DFT results

formula  case  functional  remark  C 1s core-electron binding energy (CEBE) from the adsorbate-free substrate's vacuum level on a scale anchored to one measured line [eV]
α-cristobalite SiO2(101) with OSiMe3 and OH coverages of 2.4 and 2.4 nm⁻²  C atom (in C5H10O2; bonded to 4 C) of reacted tBuCOOH (turned into C6H13O2 (with CH3 from the slab, on Si)), coverage = 0.61/nm2  HSE06 ΔSCF on r²SCAN+rVV10 geometries  its lab check passed, but had no case like this; one of several forms of this termination; other products may be lower  290.27